formula; system; method; remark; impurity segregation energy with respect to the substitutional position in bulk Cu (negative = attractive) [eV]
fcc Cu Σ27(115)[1-10] symmetric tilt grain boundary with a solute Zr atom; solute on the Cu site 0.3 Å away from the interface plane, boundary area of 1.00 nm² per solute atom; r2SCAN meta-GGA; this method missed its lab check; -0.17